DFT results

Li2Co3NbO8 (space group R-3m), -3% uniaxial strain along [1-100]
functional: DFT-PBE
lattice constant a: 5.722 Å
unit-cell parameter c: 14.13 Å
ρ: 5.017 g cm⁻³
average nearest-neighbour interatomic distance: 1.916 Å
min. Co–1NN distance: 1.908 Å
distance from Co to its farthest first-shell neighbor: 1.956 Å

hexagonal Ta₂Nb₂ZrMoN₆ (space group P-6, hexagonal)
functional: DFT-PBE
computed electronic band gap: 0.00 eV

NbRuO4 (space group Cmmm)
functional: DFT-PBE
DOS near E_F (about ±0.2 eV): 0.678 states/eV per atom

InGaN2 (space group Ima2)
functional: DFT-PBE
ΔE vs. R3m order: -12.62 meV atom⁻¹

half-Heusler TiPtGe (space group F-43m), +0.5% biaxial strain in the (111) plane
functional: DFT-r2SCAN
remark: without LO-TO splitting
highest optical phonon frequency at Γ: 247 cm^-1

tetragonal SeO₂ (space group P4₁2₁2, tetragonal)
functional: DFT-PBEsol
directional harmonic mean hole mass ⟨1/m_h*⟩⁻¹: 7.261 mₑ
largest normal-mode wavenumber at the simulation cell's Brillouin-zone center: 811.4 cm^-1

monoclinic Hf₂ZrWC₄ (space group C2/m, monoclinic)
functional: PET-OMat-S (machine-learned potential)
minimum optical phonon frequency ω_min at the Γ point (imaginary modes negative): 93.68 cm^-1

hexagonal ScMn₆Ge₆ (space group P6/mmm, hexagonal)
functional: DFT-PBEsol
net magnetic moment μ: 0.88 Bohr magnetons per atom

InCu (space group Pm-3m)
functional: DFT-PBEsol
remark: without LO-TO splitting
highest optical phonon frequency at Γ: 131 cm^-1

InGaO2 (space group P4mm)
functional: PBE+D3(BJ)
DOS near E_F (about ±0.2 eV): 0.426 states/eV per atom
Fermi-surface average of v_F: 2.882 10⁵ m/s

tetragonal Hg₂CrO₄ (space group I4/mmm, tetragonal)
functional: DFT-r2SCAN
DOS near E_F (about ±0.2 eV): 0.284 states/eV per atom
near-E_F spin polarization: 51.79 %
maximum atom-resolved spin moment: 1.635 Bohr magnetons

trigonal Sn₂GePb (space group P3m1, trigonal), -1% uniaxial deformation along [0001]
functional: SCAN
DOS near E_F (about ±0.2 eV): 0.175 states/eV per atom
Fermi-surface average of v_F: 3.983 10⁵ m/s
uniaxial normal stress (compression negative): -0.750 GPa

cubic NaBr (space group Pm-3m, cubic), using the NaCl cell parameters
functional: DFT-r2SCAN
directional harmonic mean hole mass ⟨1/m_h*⟩⁻¹: 0.783 mₑ

monoclinic Ge₂SiN₄ (space group P2₁/m, monoclinic), +1% uniaxial deformation along [001]
functional: PET-MAD-S 1.6 (machine-learned potential)
strain-induced change in total energy: 0.928 meV atom⁻¹
uniaxial normal stress (compression negative): 2.548 GPa

Cd6S3Se2Te (space group Cm), +0.8% uniaxial strain along [010]
functional: DFT-PBEsol
strain-induced change in total energy: 0.195 meV atom⁻¹
uniaxial normal stress (compression negative): 0.361 GPa

monoclinic TaNbSb₂O₁₀ (space group Pm, monoclinic)
functional: PET-OMat-S+D3(BJ) (machine-learned potential)
minimum optical phonon frequency ω_min at the Γ point (imaginary modes negative): -33.83 cm^-1